Simulation summary

* polar o-HfO₂ with 12.5% of the cations replaced by Ti, Hf₂₈Ti₄O₆₄ SQS (one configuration), (001) film strained biaxially by 0%, collective polarization reversal with role reversal of polar and spacer layers: r2SCAN+rVV10 mean anion displacement relative to the cations 0.559 Å, effective charge per anion over the polarisation reversal path -1.96 e
* HfO₂ (Pca2₁), N at the O position neighboring Mg at the Hf position, charge +2, spin 1/2, on the O site with 3 Hf at a mean 2.10 Å, about C1 symmetry, nucleus: O with 1 N at 1.36 Å, 2 Hf at 2.24 to 2.39 Å and 1 Mg at 2.36 Å, 1.36 Å from the atom with the most spin: DD-PBE0 on HSE06 geometries (remark: the electron may be partly the host's own) isotropic hyperfine parameter a for ¹⁷O -17.4 MHz, A_dip(¹⁷O) (A∥ = A_iso + 2A_dip) -24.5 MHz, quadrupolar coupling constant χ of oxygen-17 -12.7 MHz, Voronoi atomic spin population ρ 0.131 electrons
* H-terminated GaN(0001) apart from the reaction site, reaction H2O(g) + C2H5* → OH* + C2H6(g) (exchange with a surface group; the molecule's H atom bonds to the surface group's C atom, and the rest of the molecule stays on the surface) at a surface Ga atom, 0.75 ML H coverage, H on an adjacent Ga, 1.05 nm² surface cell: transition-state theory on r2SCAN+rVV10 (remark: not checked against measurements) log10(rate/s⁻¹) per free site from the gas at 1 Torr, 700 °C 4.7, log10(rate/s⁻¹) per free site from the gas at 1 Torr, 900 °C 4.4, log10(rate/s⁻¹) per free site from the gas at 1 Torr, 1100 °C 4.2, common logarithm of the rate constant in s⁻¹ for the adsorbed reactant to cross the barrier at 700 °C 8.2, common logarithm of the rate constant in s⁻¹ for the adsorbed reactant to cross the barrier at 900 °C 9.0, common logarithm of the rate constant in s⁻¹ for the adsorbed reactant to cross the barrier at 1100 °C 9.5
* MoS₂ (P6₃/mmc), 2H, relaxed (pure) shear in the (101̄0)[1̄21̄0] system: rev-vdW-DF2 (remark: past the first instability in r2SCAN+rVV10) Cauchy shear stress at 17.5% shear strain 10.3 GPa, Cauchy shear stress at 19.2% shear strain 10.4 GPa, Cauchy shear stress at 21% shear strain 10.4 GPa, Cauchy shear stress at 22.8% shear strain 10.3 GPa, Cauchy shear stress at 24.5% shear strain 9.96 GPa
* Si2N2O (Cmc21), Cr on Si's site, charge -2, spin 2, about C1 symmetry, nucleus: O with 1 Si at 1.58 Å and 1 Cr at 1.90 Å, 1.9 Å from the atom with the most spin: r2SCAN on HSE06 geometries quadrupolar coupling constant χ of oxygen-17 -2.30 MHz, Voronoi atomic spin population ρ 0.079 electrons
* otherwise hydrogen-covered silicon (110) face, band of the antisymmetric deformation of CH3 bonded to Si (2 modes per cell) at the reacting site after the step SiH3CH3(g) → SiH3* + CH3* (at two bonded surface atoms (bare Si and bare Si)), simulation cell of 1.3 nm²: DFT (PBEsol) (remark: not checked against measurements; the product may have lower forms; rough, from few k-points) in-plane infrared intensity I_x + I_y per cell 27 km/mol
* zinc-blende ZnS(110), with one H2S for each top Zn, a third of them split into SH and H, band of the S-H stretch of hydrogen-bonded SH2 bonded to Zn (the higher in wavenumber of 2 such; one mode per cell) at the reacting site before the step S-H* + HfCl4 → S-HfCl3* + HCl, 1.2 nm² cell: DFT (PBEsol) (remark: not checked against measurements; rough, from few k-points) in-plane infrared intensity I_x + I_y per cell 1900 km/mol
* Zn₂SnO₄ (P₄₁₂₂) with 25% of the Sn sites occupied by Ta (3.1×10²¹ cm⁻³), periodic dopants in charge state q = 0, undoped lattice parameters from r2SCAN, w/o SOC: DFT (r2SCAN) (remark: not checked against measurements; the Fermi level is uncertain) Fermi level relative to the conduction band minimum 1.689 eV
* the aqueous cleavage of the Ge-Ge bond of Ge(OH)2F-GeH3 (a cluster model of germanium) by HF, 3 further explicit waters, etchant at 1 mol/L, associative path: ωB97M-V/C-PCM//B3LYP-D4 (remark: this method missed its lab check; ωB97M-V's barriers for Ge and SiGe are far above those from measured etch rates) Gibbs energy of activation at 25 °C taken as the largest increase from the reactants or any preceding minimum 177.2 kJ/mol, log10 of the pseudo-first-order Eyring rate constant per bond in s⁻¹ at 25 °C and 1 mol/L etchant -18.2
* single Ni adatom on W(110) with both in-plane lattice constants reduced by 1.5%: DFT (PBEsol) (remark: the same calculation in r2SCAN+rVV10 missed its lab check on metal adatoms) energy change on adsorbing an isolated atom on the surface (negative if bound) -5.433 eV
* Nb(CH₃O)₂Cl₃ + CH₃OH → Nb(CH₃O)₃Cl₂ + HCl (gas-phase protonolysis): r2SCAN-D4//ωB97X-D3(BJ) (remark: the same calculation in ωB97M-V missed its lab check on activation energies; the saddle lies below the separated products) activation enthalpy at 298 K relative to the separated reactants on the singlet surface -12.7 kJ/mol
* bare AlN(10-10), surface Al atom (bonded to 3 N, and to C of the adsorbate; level with the adsorbate-free surface's top heavy atom; one of 2 alike) beside adsorbed RuCp2 (with a ligand detached from its metal), coverage 1.08 per nm²: r2SCAN+rVV10 (remark: partly dissociated, with a bond stretched by over 18%) distance from Al to its nearest bonded N neighbour 1.80 Å, d_max(Al–N) 1.89 Å, Al–C bond length to the adsorbate 2.31 Å
* elementary step H₂O₂* → 2 OH* on an Ir(111) slab with 1.9 EtCp/nm² precoverage, A = 1.61 nm²: rev-vdW-DF2 breaking O–O bond length in the transition state 1.60 Å, magnitude of the imaginary vibrational wavenumber at the saddle point, slab kept rigid 338 cm⁻¹, transition-state net Bader charge of the adsorbate -0.16 e, zero-point energy correction to the forward activation energy -0.03 eV
* germanium vacancy close to the Ge(001)/Al₂O₃ interface, 7.6 Å inside the Ge from Ge/Al₂O₃ interface 1 (top (001) face of Ge), site with 4 bonds to Ge: HISS (remark: one site in one model; not converged with the cell's size; the same calculation in HSE06 missed its lab check) effective U for charge state -1 0.19 eV
* clean Si(001)-2×1, with its top layer of As, neutral Te atom on Si's site, 2.36 nm² cell: r2SCAN+rVV10 mean Te–host bond length d_avg at a site in the second atomic layer 2.78 Å, mean Te–host bond length in the third atomic layer (between the dimer rows) 2.72 Å, mean tellurium–host bond length in the fourth atomic layer under a dimer row 2.63 Å, mean Te-host bond distance (Te in the 6th atomic layer) 2.67 Å, mean Te–host bond length in the ninth atomic layer 2.67 Å
* amorphous In-Ga-Zn oxide (In:Ga:Zn = 2:1:3), Zn atom (bonded to 5 O; to 4 O without the defect; 3.44 Å from the defect) at interstitial H (charge -1; as H on metal; nearest metals Ga at 1.6 Å, In at 1.9 Å, Zn at 2.7 Å, Zn at 3.0 Å and Ga at 3.2 Å): HSE06 on r2SCAN geometries (remark: such values missed their lab check; a learned potential made the glass; usually not the lowest form at this charge) nuclear quadrupole coupling constant C_Q of ⁶⁷Zn 14.0 MHz